First-principles data

GePt₂SiTi₂ (R3m) by DFT (PBEsol) → volume 16.9 Å³/atom